| crystal | symmetry | system | functional | result |
|---|---|---|---|---|
| CaCo4Sn4Ge2 | No. 121 | - | r2SCAN meta-GGA | Co quadrupolar coupling constant C_Q (absolute value) 45.7 MHz; highest zero-field quadrupole resonance frequency of the Co nuclei 9.78 MHz; EFG tensor eigenvalue V_zz for Sn -25.3 ×10²¹ V/m²; asymmetry parameter of the electric field gradient at Sn 0.21; EFG tensor eigenvalue V_zz for Ge 16.0 ×10²¹ V/m²; asymmetry parameter of the electric field gradient at Ge 0.30 |
| Ti3NbN | No. 12 | - | r2SCAN meta-GGA | mean atomic volume 14 A^3/atom |
| Y2NiTe | No. 160 | - | r2SCAN+rVV10 | mean atomic volume 26 A^3/atom |
| YScAsSe | No. 160 | - | r2SCAN meta-GGA | average Bader volume per Y atom 16.8 Å3; average Bader volume per Sc atom 11.4 Å3; average Bader volume per As atom 31.0 Å3; average Bader volume per Se atom 31.6 Å3 |
| Fe2RhIr3 | Cmcm | 193Ir Mössbauer spectrum | r2SCAN meta-GGA | average Mössbauer isomer shift (IS) referenced to iridium metal 0.55 mm/s |
| Na4BiNp3S8 | R-3m | - | r2SCAN meta-GGA | magnitude of the spin contribution to the neptunium magnetic moment in the presence of SOC 3.52 μB; total spin magnetization with SOC 11.61 μB per formula unit |
| Ba6IrAu | C2/m | - | r2SCAN+rVV10 | elastic modulus c11 30.6 GPa; elastic modulus c12 5.4 GPa; elastic modulus c13 11.5 GPa; elastic modulus c22 16.8 GPa; elastic modulus c23 5.2 GPa; elastic modulus c33 27.4 GPa |
| NdCoB5O10 | No. 14 | - | r2SCAN+U shifted to the HSE06 gap | RI (long-wavelength limit) 1.76; ε_∞ 3.09; refractive index n (λ = 589 nm) 1.77; Δn (long-wavelength limit) 0.040; refractive-index anisotropy at 589 nm 0.042; Abbe number V_d 68 |
| BeZnSn2As4 | No. 121 | - | r2SCAN meta-GGA | hole effective mass m_h* in the (001) plane 0.30 mₑ; m_h* along c 0.35 mₑ |
| MgCuGa5 | No. 123 | - | r2SCAN meta-GGA | 3d orbital population per Cu atom (occupied states) 9.7; centroid of the occupied Cu 3d PDOS (E_F = 0) -4.07 eV; 4s orbital population per Ga atom (occupied states) 1.2; centroid of the occupied Ga 4s PDOS (E_F = 0) -6.06 eV; 4p orbital population per Ga atom (occupied states) 2.2; centroid of the occupied Ga 4p PDOS (E_F = 0) -4.07 eV |
| NbON | C2/m | - | r2SCAN meta-GGA | energy separation ΔE to the next valence band 0.14 eV |
| CaGaSb | No. 62 | - | HSE06 hybrid DFT | computed minimum direct band gap 0.80 eV; computed band-gap energy (incl. SOC) 0.40 eV; computed SOC-corrected minimum direct gap 0.78 eV |